Simulation summary

1. Si, rhodium interstitial defect (Rh_{i}), charge 0, spin 1/2, about C2v symmetry, nucleus: Rh with 10 Si at 2.41 to 2.89 Å, part of the defect and with the most spin: PBEsol on HSE06 geometries (remark: transition-metal guests' couplings missed their lab check; not a gapped ground state in this method; sensitive to the k-mesh; the orbital term is left out, and may be large) isotropic ¹⁰³Rh hyperfine coupling a 11.3 MHz, axial ¹⁰³Rh hyperfine coupling b (A∥ = a + 2b) 6.06 MHz
2. bare TiN(100) versus amorphous Si3N4 with 4.3 NH2 and 4.3 NH per nm², initial uptake of bis(cyclopentadienyl)ruthenium after the inhibitor ethanol (100 Pa; a layer with a one-molecule gap in each cell wherever it stays), precursor at 10 Pa: transition-state theory on optB88-vdW//r²SCAN+rVV10 (no better than guessing on published processes) (remark: r2SCAN+rVV10 missed its lab check on sticking probabilities; first steps on ideal surfaces, not a film's selectivity; one patch of a glass that a learned potential made; the limits are for a further step that takes 1 s or no time; the slab has a lower form; this approach missed its lab check on selectivity; uptake on Si3N4 is rough; uptake on TiN(100) may be too low) lower limit of log10 of the uptake rate on TiN(100) over that on Si3N4 (150 °C) -13.0, lower limit of log10 of the uptake rate on TiN(100) over that on Si3N4 (250 °C) -12.7, lower limit of log10 of the uptake rate on TiN(100) over that on Si3N4 (350 °C) -12.5, upper limit of log10 of the uptake rate on TiN(100) over that on Si3N4 (150 °C) -1.5, upper limit of log10 of the uptake rate on TiN(100) over that on Si3N4 (250 °C) -1.0, upper limit of log10 of the uptake rate on TiN(100) over that on Si3N4 (350 °C) -0.7
3. the aqueous oxidation of the Si-Si bond of SiH-Si under the dimer of a nine-atom cage cut from Si(100) and capped with H (a cluster model of silicon) by peracetic acid, 3 further explicit waters, etchant at 1 mol/L, one-step oxidation: ωB97M-V/C-PCM//B3LYP-D4 (remark: this method missed its lab check; the change with temperature is unreliable) log10 of the Eyring rate per bond in s⁻¹ (80 °C, 1 mol/L of etchant) -7.7
4. bare RuAl(110), Cl atom (bonded to Al and 2 Ru of the surface) of reacted WOCl4 (split into Cl3OW (on Al and Ru) and Cl (on Al and Ru)), coverage 1.00 per nm²: r²SCAN on r²SCAN+rVV10 geometries (remark: other products may be lower) Bader charge of Cl (ground state) -0.62 e, Bader charge of Cl (with the core hole, counting its charge) -0.10 e, adsorbate's gain of Bader electrons with the core hole (which overstates the charge transfer) 0.58
5. the gas-phase dissociative ionization e⁻ + SnH(NH2)2 → SnH(NH2)⁺ + NH2 + 2 e⁻: PBE0-D3(BJ)//ωB97X-D3(BJ) (remark: not checked against measurements) thermochemical threshold energy at 0 K 10.01 eV
6. free pair of neutral potassium and iron atoms, lowest of the calculated electronic states: scalar-relativistic r²SCAN energy of the next electron configuration found above the lowest (2.4 Å apart) 0.10 eV
7. gaseous C2F3Br, name: bromotrifluoroethylene: r²SCAN-D4//ωB97X-D3(BJ) (remark: this method's mean absolute error is over its lab check's limit) vertical ionization energy 9.51 eV
8. amorphous SiO2 with 4.1 OH per 100 Å² of surface, Mo(C6H6)2 adsorbed on a full inhibitor layer of (dimethylamino)trimethylsilane (bound by SiMe3(NMe2) + H* → SiC3H9* + C2H7N; 2.8 per nm²), less one molecule per cell,, in-plane cell area 1.45 nm²: rev-vdW-DF2//r²SCAN+rVV10 (remark: not checked against measurements; a structure isn't fully relaxed; one patch of a glass that a learned potential made; the slab has a lower form) molecular adsorption energy (negative if bound) -0.64 eV